tetragonal CuSrGe(110) surface [I4$_1$md, tetragonal], film thickness 12.1 Å by DFT-PBEsol -> vacuum work function 3.41 eV